monoclinic CsYP2O7 [P2_1/c] / r²SCAN / formation energy from the elements -2.92 eV/atom
monoclinic SbPS4 [P2_1/m] / r²SCAN / electronic band gap at the r2SCAN level without SOC 1.50 eV
C16H14Cl2N4OZn [P-1] / r²SCAN+rVV10 / unsigned quadrupole coupling constant (QCC) of O 11.1 MHz / highest O NQR frequency 3.08 MHz
NaY2PaSe6 [R3] / r²SCAN+rVV10 / minimum Pa–Se interatomic distance 2.77 angstrom / minimum Y–Se interatomic distance 2.82 angstrom / minimum Na–Se interatomic distance 2.89 angstrom